DFT-r2SCAN run on V-substituted SiGe (F-43m, Ge-site dopant fraction 6.25%, dopant concentration 1.5×10²¹ cm⁻³), long-range-ordered alloy, regularly spaced neutral dopants, constrained to the pristine r2SCAN cell (remark: not checked against measurements) finished: change from spin-orbit coupling in the Fermi level's depth in the band (undoped host with as many holes in rigid bands) = 0.056 eV
HSE06 on r2SCAN+rVV10 geometries run on Sr-doped tetragonal (P42/nmc) Hf0.5Zr0.5O2 with Sr on 3.12% of cation sites and compensating vacancies on 1.56% of O sites, film constrained in plane to the (111) net of the polar phase, biaxially strained by -2%, own lowest-energy orientation, alloy modeled by one Zr16Hf15SrO63 SQS (remark: not checked against measurements; the tetragonal cell is distorted, and is tetragonal only on average) finished: theoretical band gap (counting any defect levels) = 5.47 eV
r2SCAN+rVV10//rev-vdW-DF2 run on solid Cr(C6H5Cl)(CO)3 (C6H5Cl has SMILES Clc1ccccc1), molecular P212121 phase with a 4-formula-unit primitive cell (remark: the same calculation in rev-vdW-DF2 missed its lab check on differences between like compounds; melting and decomposition are ignored) finished: log10 of the vapor pressure in Pa (25 °C) = -3.1, log10 of the vapor pressure in Pa (50 °C) = -1.7, log10 of the vapor pressure in Pa (100 °C) = 0.7, log10 of the vapor pressure in Pa (150 °C) = 2.5, sublimation temperature at a vapor pressure of 1 Torr = 412 K
TASK run on V_O–S complex near the a-Al2O3/a-In3GaZn2O8 interface, a-Al2O3 side of interface 1, d = 0.4 Å (remark: one site in one model; the glass itself may hold the carrier; the passivant doesn't stay bonded at the defect; its depth differs with its charge; the same calculation in HSE06 missed its lab check) finished: transition level above valence band of amorphous In3GaZn2O8 (+6/+4) = 0.20 eV, transition level above valence band of amorphous In3GaZn2O8 (+4/+2) = 0.52 eV, transition level above valence band of amorphous In3GaZn2O8 (+4/0) = 0.60 eV
LAK on r2SCAN geometries run on amorphous phase of In-Ga-Zn-O with 1:1:2 cation stoichiometry, O atom (bonded to 2 In and 2 Zn; 3.95 Å from the defect) at an O vacancy holding one H (charge -1; as H on metal; the missing O was bonded to 2 In and 2 Zn; nearest metals Zn at 1.7 Å, Zn at 2.0 Å, In at 2.1 Å, In at 2.1 Å and In at 3.1 Å) (remark: such values missed their lab check; a learned potential made the glass; it may ionize in a larger cell; metals trap two of the electrons, and in HSE06 such forms are almost never as stable as charge +1; the sign means little, as η is near 1) finished: quadrupole coupling C_Q of ¹⁷O = 2.32 MHz
rev-vdW-DF2 run on bond-breaking step HCOOH* → HCO* + OH* on Ru(0001) with a pre-adsorbed (Cp) layer of 1.3 nm⁻², 1.59 nm² surface supercell (remark: this method missed its lab check on clean surfaces' barriers; an adsorbed state may be short-lived) finished: reverse activation barrier from the separately adsorbed products = 0.73 eV
PBEsol ΔSCF on r2SCAN+rVV10 geometries run on pristine palladium (111) substrate, Si atom (in Cl3Si; bonded to 3 Cl, and to 3 Pd of the surface) of reacted Si2Cl6 (split into Cl3Si (on Pd), 2 × Cl (on Pd) and ClSi (on Pd)), adsorption density 0.95 nm⁻² (remark: not checked against measurements; other products may be lower) finished: core-level Si 2p3/2 binding-energy shift (relative to Si bonded to 3 Cl and Si in gaseous Si2Cl6, after adding the adsorbate-free surface's work function) = -2.58 eV
PBEsol on r2SCAN geometries run on Ca interstitial in a-HfO2, total charge +2, sample mean over the set of cells (remark: not checked against measurements; a learned potential made the glass; a lower path may be missing) finished: barrier to migrate 10 Å from its lowest site = 3.68 eV
RPBE//r2SCAN+rVV10 run on silicon (100)-(2×1) with a single chlorine on each dimer atom, etch step (*Ge)SiCl3 + *Si-Cl → *Ge-*Si + SiCl4(g), where the two that stay were already bonded before the step (SiCl4 leaving, with a neighbour's Cl; once the site has reacted with 2 Cl2; Ge in place of two of the site's Si neighbours), surface unit cell of 1.18 nm² (remark: not checked against measurements; includes the strain of a crowded layer) finished: reaction energy (to the adsorbed products, before desorption) = -2.03 eV
LAK on r2SCAN geometries run on F-43m GaAs host with lead incorporated at 1.56% of the gallium lattice positions (3.4×10²⁰ cm⁻³), periodically doped with neutral impurities, r2SCAN cell parameters from before doping, excluding SOC (remark: not checked against measurements; its carriers are neither clearly free nor bound) finished: energy of the conduction valley at L relative to the band edge (undoped host) = 0.271 eV
r2SCAN+rVV10 run on O vacancy near the interface of an amorphous Al2O3 layer on a WSe2 monolayer, 1.7 Å into the amorphous Al2O3 from interface 1, total charge +2, reaction: H in the O vacancy + H on a nearby anion → the vacancy + H2 (remark: one path at one site in one model; may include a change elsewhere in the stack; a higher saddle may be missing; an end point may not be fully relaxed; more than one step, with one saddle converged; the reactants have a lower arrangement; only H's modes are counted, with one too many at the saddle; not checked against measurements) finished: zero-point correction to the forward barrier (with hydrogen) = -0.003 eV, zero-point correction to the forward barrier (with deuterium) = -0.002 eV, zero-point correction to the reverse barrier (with hydrogen) = 0.033 eV, zero-point correction to the reverse barrier (with deuterium) = 0.024 eV, zero-point correction to the reaction energy (with hydrogen) = -0.036 eV, zero-point correction to the reaction energy (with deuterium) = -0.025 eV
DFT-r2SCAN run on tetragonal niobium monoarsenide in I4_1md, freestanding 1.13 nm thick membrane with (112) surface orientation, made, asymmetric slab of 10 atomic layers, ordered F adlayer of 3.2 atoms/nm² on the Nb-terminated top surface, T = 300 K, transport along [11-1] (remark: not checked against measurements; magnetic here, unlike the bulk, perhaps spuriously; functionals differ widely on its moments; very sensitive to the Fermi level) finished: ballistic conductance per width (Fermi level shifted by -0.2 eV) = 1.69 G₀/nm, ballistic conductance per width (Fermi level shifted by -0.1 eV) = 0.776 G₀/nm, ballistic conductance per width (Fermi level shifted by +0.1 eV) = 1.51 G₀/nm, ballistic conductance per width (Fermi level shifted by +0.2 eV) = 2.58 G₀/nm
DFT-r2SCAN run on gallium zinc oxide (amorphous, 2 Ga per 1 Zn), O atom (bonded to 2 Ga and 1 Zn; 2.98 Å from the defect) at an O vacancy holding one H (charge +1; as H on metal; the missing O was bonded to 3 Ga; nearest metals Ga at 1.6 Å, Ga at 2.7 Å, Ga at 3.2 Å, Ga at 3.4 Å and Zn at 3.4 Å) (remark: such values missed their lab check; a learned potential made the glass) finished: quadrupole coupling C_Q of ¹⁷O = 5.37 MHz, field-gradient asymmetry η = 0.40
harmonic transition-state theory on r2SCAN+rVV10//rev-vdW-DF2 run on reaction MoCp(CO)2(NO)* → Mo(CO)2(NO)* + (Cp)* on Mo(110) precovered with 4.6 NH per nm², 1.75 nm² surface supercell (remark: the same calculation in rev-vdW-DF2 missed its lab check on clean surfaces' barriers; the barrier may be far too high, as the path may not begin at the reactant's lowest pose; DFT didn't follow the whole path; may be too fast, as any rise to the separated fragments isn't counted) finished: log10 of the reaction probability per collision from the gas (300 °C, if the layer doesn't block it) = 0.0
HSE06 on r2SCAN geometries run on amorphous Ga2O3, Ga atom (bonded to 4 O; 2.72 Å from the defect) at an O vacancy (charge +2; the missing O was bonded to 3 Ga; nearest metals Ga at 1.6 Å, Ga at 2.5 Å, Ga at 2.7 Å, Ga at 3.2 Å and Ga at 3.3 Å) (remark: such values missed their lab check; a learned potential made the glass) finished: quadrupole coupling C_Q of ⁷¹Ga = 7.6 MHz
PW6B95-D3(BJ)//ωB97X-D3(BJ) run on the reactant complex of the gas-phase protolysis ZrCl4 + CH3CH2OH → Zr(CH3CH2O)Cl3 + HCl, singlet (remark: not checked against measurements) finished: enthalpy at 298 K relative to the separated reactants = -77.7 kJ/mol
HSE06 on r2SCAN+rVV10 geometries run on a free-standing (100) film of 6 cation layers cut from antipolar orthorhombic (Pbca) HfO2, indexed on a 10.0 × 5.2 × 5.0 Å cell, with 2 × (O added as a peroxide) on each face per 26 Å² cell (remark: not checked against measurements; the bare film is only metastable) finished: energy change from the bare film (per O added as a peroxide, taking up O2, negative if favorable) = 0.302 eV, change in ionisation energy from the bare film (from the bulk band edge, mean of both faces) = 1.17 eV
r2SCAN + harmonic transition-state theory run on an O vacancy near the interface of orthorhombic HfO2(100) on amorphous SiO2, 0.6 Å into the amorphous SiO2 from interface 1, total charge +1, reaction: H in the O vacancy → the vacancy + H on a nearby anion (remark: one path at one site in one model; only H's modes are counted, with one too many at the saddle; no tunnelling; not checked against measurements) finished: kinetic isotope effect on the forward rate, hydrogen over deuterium (at 125 °C) = 0.9, kinetic isotope effect on the forward rate, hydrogen over deuterium (at 400 °C) = 1.0, kinetic isotope effect on the reverse rate, hydrogen over deuterium (at 125 °C) = 1.7, kinetic isotope effect on the reverse rate, hydrogen over deuterium (at 400 °C) = 1.4
ωB97M-V//r2SCAN+rVV10 run on α-cristobalite SiO2(101) with 4.9 single silanols per nm², reaction O-Mn(C5H5)* + NH3 → O-Mn(NH2)* + CpH (co-reactant's ligand exchange; following O-H* + MnCp2 → O-Mn(C5H5)* + CpH; the grafted Mn is bonded to one O and one OH of the surface), 1.63 nm² cell (remark: not checked against measurements; the reference surface isn't in its lowest form) finished: adsorption energy before reaction (negative if bound) = -1.03 eV, reaction energy (from the separated reactants to the separated products) = 0.58 eV, reaction energy (from the separated reactants to the adsorbed products, before desorption) = -0.07 eV, desorption energy of the gaseous product = 0.65 eV
DFT-PBEsol run on gallium(III) antimonide-I, V_{Ga}-mediated B_{Ga} diffusion, path: the lowest for long-range travel, charge -3 (remark: not checked against measurements) finished: migration barrier = 2.33 eV, migration volume (positive if pressure raises the barrier) = -1.2 Å³, slope of the migration barrier with tensile biaxial strain in the (001) plane (minimum over orientations) = -47 meV/%, slope of the migration barrier with tensile biaxial strain in the (001) plane (maximum over orientations) = 43 meV/%, slope of the migration barrier with tensile strain under uniaxial stress along [110] (minimum over orientations) = -27 meV/%, slope of the migration barrier with tensile strain under uniaxial stress along [110] (maximum over orientations) = 64 meV/%
DFT-r2SCAN run on F-43m BP host with silicon incorporated at 1.56% of the phosphorus lattice positions (6.7×10²⁰ cm⁻³), regularly spaced neutral dopants, constrained to the pristine r2SCAN cell (remark: the same calculation in HSE06 missed its lab check) finished: change from spin-orbit coupling in the optical effective mass (undoped host with as many holes in rigid bands) = 2 %
RPBE//r2SCAN+rVV10 run on bare GaP(110), etch step (*F)(*PF)GaF2 → the surface without it + GaF3(g) (GaF3 leaving; once the site has reacted with 3 F2), 1.25 nm² cell (remark: not checked against measurements; it's only for a move to another site; the saddle may be that of another motion) finished: activation barrier = 0.71 eV, reverse barrier (from the adsorbed products) = 0.78 eV, overall barrier (largest rise from any state to a later one, desorption included) = 0.91 eV
LAK on r2SCAN geometries run on amorphous phase of In-Ga-Zn-O with 3:2:1 cation stoichiometry, In atom (with a share of the trapped electrons; neighbours O at 2.05, 2.23, 2.25 and 2.27 Å; nearest metal Ga at 2.84 Å; 1.78 Å from the defect) at an O vacancy with one H 2.0 Å away (charge -1; as H on metal; the missing O was bonded to 3 In and 1 Ga; the metals nearest to the vacant site are Ga at 1.8 Å, In at 1.8 Å, In at 2.2 Å, In at 2.4 Å and Ga at 3.8 Å) (remark: such values missed their lab check, which had only other elements; a learned potential made the glass; it may ionize in a larger cell; metals trap two of the electrons, and in HSE06 such forms are almost never as stable as charge +1; the sign means little, as η is near 1) finished: quadrupole coupling C_Q of ¹¹⁵In = -180 MHz, field-gradient asymmetry η = 0.88
LAK with a full core hole on r2SCAN geometries run on amorphous In-Ga-Zn oxide (In:Ga:Zn = 1:4:1), random O atom, defect-free (remark: such values missed their lab check; a learned potential made the glass) finished: onset of the O K-edge absorption (where the cross-section reaches 0.25 Mb, with 1 eV broadening, calibrated to ZnO's measured peak, mean over 64 sites) = 532.43 eV, onset of the O K-edge absorption (where the cross-section reaches 0.25 Mb, with 1 eV broadening, calibrated to ZnO's measured peak, lowest of 64 sites) = 531.34 eV, onset of the O K-edge absorption (where the cross-section reaches 0.25 Mb, with 1 eV broadening, calibrated to ZnO's measured peak, highest of 64 sites) = 533.23 eV, scatter (1σ) of the onset of the O K-edge absorption (over 64 sites) = 0.41 eV, onset of the O K-edge absorption (where the cross-section reaches 0.25 Mb, with 1 eV broadening, calibrated to ZnO's measured peak, mean over the 12 sites where it's bonded to 2 Ga and 1 Zn) = 532.51 eV, onset of the O K-edge absorption (where the cross-section reaches 0.25 Mb, with 1 eV broadening, calibrated to ZnO's measured peak, mean over the 14 sites where it's bonded to 3 Ga) = 532.67 eV